Calculated properties

Calculations on V on Ti's site in Ti2N [P42/mnm] (rich limits set by the pure elements or spontaneous vacancies, ignoring other compounds) with optB86b-vdW on r2SCAN geometries (remark: not checked against measurements) yield a solution energy of V under Ti-rich conditions, relative to bulk V of 0.65 eV and a solution energy of V under N-rich conditions, relative to bulk V of -1.52 eV.

Calculations on an additional Zn atom in BPSG containing three B and two P atoms for every 14 Si atoms (charge +2, Fermi level at mid-gap, mean over cells' lowest sites) with r2SCAN meta-GGA (remark: not checked against measurements; the glass is a bond-switching model) yield a dissolution energy relative to bulk Zn of 1.81 eV and a formation energy with μ_Zn set to the energy of an isolated Zn atom of 0.34 eV.

With optB86b-vdW on r2SCAN geometries, we obtain for an Ir interstitial in CTi [#225] (remark: not checked against measurements; it pushes an atom of C off its site) a dissolution energy of Ir, referenced to bulk Ir of 7.74 eV.

Calculations on substitutional Cu on the Si site in Ni2Si [#62] (rich limits set by the pure elements or spontaneous vacancies, ignoring other compounds) with RPBE on r2SCAN geometries (remark: not checked against measurements) yield a solution energy of Cu under Ni-rich conditions, relative to bulk Cu of -0.27 eV and a solution energy of Cu under Si-rich conditions, relative to bulk Cu of 1.27 eV.

With optB86b-vdW on r2SCAN geometries, we obtain for substitutional Be on the Si site in RuSi [#221] (remark: not checked against measurements; may not be converged with the cell's size) a heat of solution of beryllium (references: bulk Be and bulk Si) of -0.36 eV.

With RPBE on r2SCAN geometries, we obtain for substitutional Pd on the Nb site in Al3Nb [#139] (remark: not checked against measurements) a heat of solution of palladium (references: bulk Pd and bulk Nb) of 0.51 eV.

With r2SCAN meta-GGA, we obtain for one excess Nb atom in hydrogenated a-SiCN at 39 at.% H (charge +1, Fermi level at mid-gap, mean over cells' lowest sites) (remark: not checked against measurements; the glass is a bond-switching model) a dissolution energy relative to bulk Nb of 2.61 eV and a formation energy with μ_Nb set to the energy of an isolated Nb atom of -3.81 eV.

With RPBE on r2SCAN geometries, we obtain for substitutional Co on the Al site in AlOs [#221] (remark: not checked against measurements) a heat of solution of cobalt (references: bulk Co and bulk Al) of 1.58 eV.

Calculations on one He atom in a-La2O3 (at one cell's lowest site, centred 2.63 Å from the nearest atom of the undisturbed glass, closest contact He to O 2.67 Å) with rev-vdW-DF2 on r2SCAN+rVV10 geometries (remark: not checked against measurements; a learned potential made the glass; a structure isn't fully relaxed) yield an incorporation energy E_inc (free-gas reference, negative means bound) of 0.11 eV.

Calculations on a He interstitial in AlSc [#221] (most stable site, He next to 2 Sc, He taken from He gas) with r2SCAN meta-GGA (remark: not checked against measurements) yield a solution energy E_sol excluding zero-point energy of 2.93 eV and a ZPE-corrected solution energy of 3.03 eV.

Calculations on Ge on Ir's site in IrO2 [P42/mnm] (rich limits set by the pure elements or spontaneous vacancies, ignoring other compounds) with PBEsol on r2SCAN geometries (remark: not checked against measurements) yield a solution energy of Ge under Ir-rich conditions, relative to bulk Ge of -2.22 eV and a solution energy of Ge under O-rich conditions, relative to bulk Ge of -4.88 eV.

With r2SCAN meta-GGA, we obtain for substitutional Mn on the B site in B2Ti [#191] (remark: not checked against measurements; may not be converged with the cell's size) a heat of solution of manganese (references: bulk Mn and bulk B) of 6.12 eV.

Calculations on Cl trapped at a vacancy of Ta in Ta2AlC [P63/mmc] (Cl next to 3 Al and 1 Ta, including the vacancy's formation, Cl taken from Cl2 gas, removed Ta referred to the pure element) with r2SCAN meta-GGA (remark: not checked against measurements) yield a solution energy E_sol excluding zero-point energy of 3.79 eV and a ZPE-corrected solution energy of 3.82 eV.

Calculations on one CH4 molecule in a-GeS2 (at one cell's lowest site, centred 3.77 Å from the nearest atom of the undisturbed glass, closest contact H to S 3.24 Å) with r2SCAN+rVV10 (remark: not checked against measurements; a learned potential made the glass) yield an incorporation energy E_inc (free-gas reference, negative means bound) of -0.33 eV and a zero-point energy correction to the solution energy of 0.02 eV.

Calculations on the V_Si–B complex in MoSi2 [#139] (B next to 5 Si and 5 Mo, including the vacancy's formation, B taken from B2H6 with release of H2, removed Si referred to the pure element) with PBEsol on rescaled r2SCAN geometries (remark: not checked against measurements; vacancy energies converge slowly with the cell's size in this crystal) yield a solution energy E_sol excluding zero-point energy of 1.77 eV and a dissolution energy with r2SCAN zero-point correction of 1.40 eV.

Calculations on substitutional Re on the Ti site in Si2Ti [#63] (rich limits set by the pure elements or spontaneous vacancies, ignoring other compounds) with RPBE on r2SCAN geometries (remark: not checked against measurements) yield a solution energy of Re under Ti-rich conditions, relative to bulk Re of 2.07 eV and a solution energy of Re under Si-rich conditions, relative to bulk Re of 0.69 eV.

With RPBE on rescaled r2SCAN geometries, we obtain for the V_Si–C complex in Si2W [#139] (C next to 1 Si and 4 W, including the vacancy's formation, C taken from diamond, removed Si referred to the pure element) (remark: not checked against measurements; vacancy energies converge slowly with the cell's size in this crystal) a solution energy E_sol excluding zero-point energy of 3.53 eV.